Computed values

r²SCAN run on B interstitial solute at the Sigma 5 (310) symmetric tilt grain boundary with tilt axis [001] in CsCl-type RhAl, energetically preferred interstitial position, 0.84 nm² of boundary area per solute atom (remark: not checked against measurements) finished: ΔE_seg (bulk interstitial reference in RhAl, negative = segregation favored) = -4.68 eV
B3LYP-D4/C-PCM run on first intermediate in the aqueous cleavage of the Si-N bond of Si(NH2)3-N(SiH3)2 (a cluster model of silicon nitride) by two HF, 3 further explicit waters, etchant at 1 mol/L, its parts already together, associative path; at this point: adduct finished: silicon–nitrogen separation along the bond to the leaving group = 1.753 Å, new-bond length d(Si–F) = 1.746 Å, angle θ between the newly formed bond and the bond to the leaving group (LG) = 92 deg
r²SCAN run on amorphous In-Ga-Zn oxide (In:Ga:Zn = 4:1:1), O atom (bonded to 3 In and 1 Zn; 2.51 Å from the defect) at an O vacancy holding two H (charge +2; as one H on metal and a hydroxyl; the missing O was bonded to 3 In and 1 Zn; nearest metals Zn at 1.9 Å, In at 2.1 Å, In at 2.2 Å, In at 2.4 Å and In at 3.6 Å) (remark: not checked against measurements; a learned potential made the glass; without the cell's charged background, about 0.2 eV higher per unit of positive charge; with the core hole its sign may differ) finished: initial-state chemical shift of the O 1s binding energy from its mean in the defect-free film = 0.61 eV, O 1s BE shift (initial state only, same atom, defective minus pristine) = 0.43 eV
GGA-PBEsol run on monoclinic ZrO₂, point defect B_Zr, -1 charge state, B relaxes to an interstitial-like position next to the vacated site finished: minimum boron–zirconium separation within the combined coordination environment of B and its starting site = 2.55 Å, k_stretch(B–Zr) for the Zr closest to B among those adjacent to it or to its initial site = 7.2 eV/Å², B–O distance (4th nearest O among the neighbors of B and of its original site) = 2.60 Å, stretching constant k(B–O) for the 4th nearest O among atoms neighboring B or its starting site = -0.9 eV/Å², B–O distance (5th nearest O among the neighbors of B and of its original site) = 3.13 Å, stretching constant k(B–O) for the 5th nearest O among atoms neighboring B or its starting site = -0.8 eV/Å²